Calculated properties

Al6WZr in P4/mmm was studied in r²SCAN, where its formation energy per atom equals -0.33 eV/atom. Mn2PbBr6 in C2/m was studied in r2SCAN+U+rVV10, where its formation energy per atom equals -1.16 eV/atom. CrSbSe2 in R-3m was studied in r²SCAN, where its formation energy per atom equals -0.50 eV/atom. CuIr2Rh in C2/m was studied in r²SCAN, where its formation energy per atom equals 0.03 eV/atom. Ba3P in Cmcm was studied in r2SCAN+rVV10, where its formation energy per atom equals -0.75 eV/atom. Within r²SCAN, Sc2CoInC in P4/mmm is found to have a formation energy per atom of -0.47 eV/atom. Zn5Ni6La3 in Immm was studied in r²SCAN, where its formation energy per atom equals -0.34 eV/atom. Within r²SCAN, NiFe7 in I4/mmm is found to have a formation energy per atom of -0.05 eV/atom. Sc6SbSe3 in P21/m was studied in r²SCAN, where its formation energy per atom equals -1.28 eV/atom. CaSb10O10S6 in C2/c was studied in r²SCAN, where its formation energy per atom equals -1.17 eV/atom. Within r²SCAN, GaNi16Y2 in R3m is found to have a formation energy per atom of -0.21 eV/atom. CrMg5S6 in C2/m was studied in r²SCAN, where its formation energy per atom equals -1.51 eV/atom.